Q: What does phonons alone in PBEsol, at 300 K give for tetragonal YTcSi in #129?
A: The mean free path of electrons at 300 K is 3.8 nm.

Q: What does phonons alone in PBEsol, at 300 K give for trigonal Lu2SnI2 in #164?
A: The mean free path of electrons at 300 K is 9.5 nm.

Q: What does phonons alone in PBEsol, at 300 K give for Zr6TcSb2 in P-62m?
A: The mean free path of electrons at 300 K is 1.9 nm.

Task: estimate the phonons alone in PBEsol, at 300 K result for hexagonal ordered Na0.5Li0.5Pd in #187.
Answer: mean free path of electrons at 300 K 32.9 nm

Q: What does phonons alone in PBEsol, at 300 K give for hexagonal SrPt3AlSi in #187?
A: The mean free path of electrons at 300 K is 8.4 nm.

Q: What does phonons alone in PBEsol, at 300 K give for cubic RhPtBe2 in #225?
A: The mean free path of electrons at 300 K is 37.6 nm.

Q: What does phonons alone in PBEsol, at 300 K give for ScMgCd2 in Fm-3m?
A: The mean free path of electrons at 300 K is 14.1 nm.

Task: estimate the phonons alone in PBEsol, at 300 K result for tetragonal CaNiZnSi2 in #119.
Answer: mean free path of electrons at 300 K 12.6 nm

Task: estimate the phonons alone in PBEsol, at 300 K result for trigonal PtTe2 in #164.
Answer: mean free path of electrons at 300 K 10.2 nm

Task: estimate the phonons alone in PBEsol, at 300 K result for tetragonal MgHf2RuRh2 in #123.
Answer: mean free path of electrons at 300 K 26.3 nm

Q: What does phonons alone in PBEsol, at 300 K give for 1T-TiTe2 in #164?
A: The mean free path of electrons at 300 K is 6.1 nm.

Q: What does phonons alone in PBEsol, at 300 K give for tetragonal NbRh in #123?
A: The mean free path of electrons at 300 K is 5.2 nm.

Task: estimate the phonons alone in PBEsol, at 300 K result for NaTaB4 in P6/mmm.
Answer: mean free path of electrons at 300 K 47.3 nm

Task: estimate the phonons alone in PBEsol, at 300 K result for orthorhombic Zr3CON in #44.
Answer: mean free path of electrons at 300 K 6.1 nm

Task: estimate the phonons alone in PBEsol, at 300 K result for trigonal Ir2AlGe2 in #164.
Answer: mean free path of electrons at 300 K 12.3 nm

Task: estimate the phonons alone in PBEsol, at 300 K result for tetragonal SrRu2Ge2 in #139.
Answer: mean free path of electrons at 300 K 10.0 nm